First-principles data

Crystal; Case; Method; Remark; Vertical PL energy, conduction band electron captured by the defect at q = +2 [eV]
monoclinic HfO₂; La(Hf)-V(O) complex, on the O site with 3 Hf neighbours at a mean 2.08 Å, net spin 1 μB at charge +2 and 0 μB at charge +1; DD-r2SCAN; such values missed their lab check; 4.45